DFT results

Q: What does rev-vdW-DF2 give for the reaction SiF4* → SiF3* + F* on Ru(0001) (remark: not checked against measurements)?
A: The reaction energy (each species adsorbed separately) is 0.02 eV.

Task: estimate the rev-vdW-DF2 result for MoO(OH)(ads) on Mo(111).
Answer: net Bader charge on the adsorbate -1.04 e, work function change on adsorption (one adsorbate per 1.2 nm²) -0.10 eV and highest harmonic wavenumber of the adsorbate 3632 cm-1

Q: What does r²SCAN+rVV10 give for the (110) boundary between ferroelectric domains with polarizations 180° apart in tetragonal BaTiO<sub>3</sub> (biaxially strained by -0.5% in the plane perpendicular to the polarization) (remark: not checked against measurements)?
A: The calculated band gap (of a single domain, on the supercell's k-mesh) is 2.29 eV, the calculated band gap (with the walls, on the supercell's k-mesh) is 2.37 eV, the valence band edge relative to a single domain's is -0.01 eV and the conduction band edge relative to a single domain's is 0.06 eV.

Task: estimate the r2SCAN meta-GGA result for an O atom (bonded to 3 In and 1 Zn; 3.41 Å from the defect) at an O vacancy (charge +2; the missing O was bonded to 2 In, 1 Ga and 1 Zn; nearest metals Zn at 2.0 Å, In at 2.3 Å, In at 2.4 Å, Ga at 2.5 Å and Ga at 2.7 Å) in a-In–Ga–Zn–O with cation ratio In:Ga:Zn = 4:2:3 (remark: not checked against measurements; a learned potential made the glass; without the cell's charged background, about 0.2 eV higher per unit of positive charge; with the core hole its sign may differ).
Answer: initial-state O 1s binding-energy shift (relative to its element's mean in the defect-free film) -0.36 eV and initial-state O 1s binding-energy shift (relative to the same atom without the defect) -0.09 eV